First-principles data

formula, space group, theory, result
KLaO2, R-3m, HSE06@PBE, calculated band gap 5.34 eV
Pb2MgF6, P-3m1, DFT-PBE, formation energy from the elements -2.65 eV/atom